Q: What does HSE06's gap, shifted by Allen-Heine-Cardona theory (PBEsol) and a learned potential's expansion (of a structure that only it relaxed) give for MgI2 [Fd-3m]?
A: The theoretical energy gap (T = 300 K) is 3.97 eV.

Task: estimate the HSE06's gap, shifted by Allen-Heine-Cardona theory (PBEsol) and a learned potential's expansion (of a structure that only it relaxed) result for rock-salt BaO [Fm-3m].
Answer: theoretical energy gap (T = 300 K) 3.12 eV
As measured, it has a band gap of 3.8 eV (cubic, 300 K).